According to DFT-PBE, Ta2MoLi [Fm-3m] (remark: without LO-TO splitting) has a highest phonon wavenumber at q = 0 (without LO–TO splitting) of 454 cm⁻¹.